Computed values

Calculations on the 11 O atoms (those within 4 Å of the defect) at interstitial H (charge -1; as H on metal; nearest metals Ga at 1.6 Å, Zn at 1.7 Å, Ga at 3.1 Å, Ga at 3.1 Å and Ga at 3.1 Å) in low-density amorphous structure of InGaZnO$_4$ at 5.53 grams per cubic centimetre with r²SCAN (remark: not checked against measurements; a learned potential made the glass; usually not the lowest form at this charge; without the cell's charged background, about 0.2 eV higher per unit of positive charge) yield a site-averaged initial-state O 1s CLBE shift relative to the same sites without the defect of -0.06 eV.